We ran B2GP-PLYP-D3(BJ)//ωB97X-D3(BJ) on the gas-phase dissociative electron attachment e⁻ + AlMe2(tBu) → AlMe(tBu)⁻ + CH3 (remark: not checked against measurements) and found that its thermodynamic threshold (T = 0 K) is 2.47 eV.
We ran hybrid DFT (HSE06) on Mo on Ba's site in tetragonal BaTiO3 in P4mm (remark: the perfect host is probably unstable at 0 K) and found that its zero-phonon line for hole capture in charge state +3 is 1.76 eV, its relaxation energy E_rel (hole capture, initial charge +3) is 0.87 eV, its mean phonon energy of the q → q + 1 hole-capture transition with q = +3 is 74 meV, its lower bound on the electron–phonon coupling strength (Huang–Rhys S) for hole capture at defect charge +3 is 11.7, its classical nonradiative hole-trapping barrier (defect charge +3 before capture) is 0.23 eV and its luminescence band maximum for radiative capture of a hole by the defect with charge +3 is 0.89 eV.
When the gas-phase dissociative electron attachment e⁻ + Fe(acac)2 → Fe(acac) + acac⁻ (acac: acetylacetonato) is calculated with PBE0-D3(BJ)//ωB97X-D3(BJ) (remark: not checked against measurements; a ground state's spin is unsure), the thermodynamic threshold (T = 0 K) is 2.11 eV.
We ran DFT (r2SCAN) on a native Si interstitial in zinc-blende SiGe (ordered alloy, q = 0) (remark: such values missed their lab check; one k-point can split like atoms by about 0.3 eV; the frozen core may make Si's shifts 10 to 20% too large) and found that its initial-state Si 2p BE shift vs. pristine bulk (one atom, 1.3 Å from defect center) is -0.06 eV, its initial-state Si 2p BE shift vs. pristine bulk (one atom, 1.7 Å from defect center) is 0.12 eV, its initial-state Si 2p BE shift vs. pristine bulk (one atom, 3.1 Å from defect center) is 0.16 eV, its initial-state Si 2p BE shift vs. pristine bulk (one atom, 3.2 Å from defect center) is 0.12 eV, its initial-state Si 2p BE shift vs. pristine bulk (one atom, 3.5 Å from defect center) is 0.06 eV and its average change in silicon 2p binding energy from its perfect-crystal value for 2 atoms 3.8 Å from the defect center (initial-state approximation) is 0.16 eV.
We ran DFT-PBEsol on interstitial O in a stack of monoclinic HfO2(010) between Mo(110) electrodes with 5.6 more O per nm² (1.3 Å from the electrode's outer plane at interface 1, 9.4×10¹³ per cm²) (remark: one site in one model; not checked against measurements) and found that its E^f at EF of the metal electrode, vs. O₂ molecules is -3.78 eV.
When Mo_Ru at the (0001) I1 stacking fault in Ru in P6₃/mmc, hexagonal is calculated with PBEsol on r²SCAN geometries (remark: not checked against measurements; the reference site may not be converged), the segregation energy at the site closest to the fault plane (negative = bound) is -0.032 eV.
We ran DFT (r2SCAN) on Si-site As in beta-Si₃N₄ (net magnetization 1 μB (q = -2), 0 μB (q = -3)) (remark: it has rearranged away from the named sites; one charge is never the lowest (negative U)) and found that its offset ΔQ of the potential energy curve minima for charge states -2 and -3 is 2.69 amu^½ Å and its largest atom displacement on changing charge state, -2/-3 is 0.26 angstrom.
When (110) cleavage through a layer of substitutional Ge on Fe sites in Fe in Im-3m, cubic (Γ_Ge = 4.55 nm⁻² (1 per 4 primitive 2D cells), cell charge q = 0, cleaved between atomic planes spaced by 1.97 Å) is calculated with DFT-PBEsol, the maximum local magnetic moment at a rigid opening of 2.2 Å is 2.54 μB and the largest local moment μ_max in the unrelaxed, widely separated halves is 2.54 μB.
We ran HSE06 on r²SCAN geometries on vacancy-mediated migration of Co in TiAlN₂ in I4₁/amd, tetragonal (atomically ordered alloy, impurity substituting for nitrogen and paired with a vacant nitrogen site) (remark: not checked against measurements; a lower path may be missing; a hybrid on so coarse a k-mesh is unreliable in a metal; activation energies built on it missed their lab check) and found that its barrier to long-range 3D migration is 3.74 eV.
When an oxygen vacancy near the a-Al₂O₃/β-Ga₂O₃(-201) interface (3-coordinated site (all Al) in amorphous Al₂O₃, 1.0 Å away from interface 2) is calculated with HISS (remark: one site in one model; shallow levels aren't counted; a lower structure may be missing), the stable charge across the gap of β-Ga2O3 is 2 e.
When an unsupported (111) film with a thickness of 3.99 nm, made of CoSi₂ in Fm-3m, cubic (slab of 39 atomic layers cleaved to leave Si 0.77 Å above the underlying Co plane on each face) is calculated with DFT (r2SCAN) (remark: this method missed its lab check on elements' work functions), the work function is 5.19 eV.
We ran LAK ΔSCF on r²SCAN geometries on a Ti atom (bonded to 2 O at 1.86 to 2.00 Å and 5 N at 2.10 to 2.42 Å; bonded to the added O; in the electrode's outer plane) at interstitial O (1.9 Å into the amorphous ZrO2 from the electrode's outer plane) in a stack of amorphous ZrO₂ sandwiched between TiN(001) electrodes with 5.2 additional O atoms/nm² (remark: atoms' shifts narrowly missed their lab check; one small model of the interface; includes a wider rearrangement of the stack) and found that its XPS binding-energy shift of Ti 2p from the same atom's defect-free value is 0.30 eV.
We ran transition-state theory on r²SCAN+rVV10 on SiH4 adsorbed on bare Cu(111) (0.88 nm² cell, gas at 10 Pa) and found that its log10(equilibrium coverage) of the molecularly adsorbed species at 250 °C, as a fraction of sites and with reactions neglected is -5.4.
We ran r²SCAN + a Boltzmann size-effect model on beta-LiAl in Fd-3m ((001) top surface, current in that plane and perpendicular to [110], single crystal with fully diffuse surfaces) (remark: not checked against measurements; its bulk resistivity comes from a calculation that missed its lab check) and found that its resistivity at 295 K for a film thickness of 5 nm is 80.1 μΩ·cm, its resistivity at 295 K for a film thickness of 10 nm is 61.4 μΩ·cm and its resistivity at 295 K for a film thickness of 20 nm is 50.4 μΩ·cm.
We ran transition-state theory on HSE06-D3(BJ)//r²SCAN+rVV10 on (dimethylamino)trimethylsilane adsorbed on α-cristobalite SiO2(101) with 4.9 NH2 per nm² (1.63 nm² cell) (remark: not checked against measurements; the slab has a lower form; the surface is metastable, as it has a lower form) and found that its Arrhenius E_des for intact molecular desorption at 250 °C is 0.60 eV, its decadic logarithm of the molecular desorption rate constant in s⁻¹ at 150 °C is 9.9, its decadic logarithm of the molecular desorption rate constant in s⁻¹ at 250 °C is 11.3, its decadic logarithm of the molecular desorption rate constant in s⁻¹ at 350 °C is 12.2 and its decadic logarithm of the molecular desorption rate constant in s⁻¹ at 450 °C is 12.8.
We ran ωB97X-D3(BJ) on the reactant-side complex (gas-phase ligand exchange, SiHCl₃ + AlI₃ → SiHCl₂I + AlClI₂) (singlet spin state) and found that its distance between the Si and Cl atoms whose bond is broken in the reaction is 2.10 angstrom, its MBO(Si–Cl) for the bond broken during the reaction is 0.97, its distance between the Al and I atoms whose bond is broken in the reaction is 2.46 angstrom, its MBO(Al–I) for the bond broken during the reaction is 1.18, its r(Si–I) for the bond made in the reaction is 3.85 angstrom and its Mayer bond order of the new Si–I bond made by the reaction is 0.04.